{"compound": "monoclinic Hf0.5Zr0.5O2, space group P21/c, doped with calcium (3.12% of cation sites) and containing 1.56% compensating oxygen vacancies", "system": "coherent with the (001) plane of the polar phase at +2% biaxial strain, in its own most stable orientation, one SQS supercell (Zr16Hf15CaO63)", "method": "r²SCAN+rVV10", "density ρ [g/cm³]": 7.693, "effective frequency of the polar phonons [1/cm]": 346}